Calculated properties

Fe₃NiO₆ (space group Cmmm), uniaxially strained by -3% along [001]; DFT-r2SCAN; average volume per atom 10.1 Å3/atom
Mg₂PAs₃ (space group Cmc2₁); DFT-PBEsol; average volume per atom 24.3 Å3/atom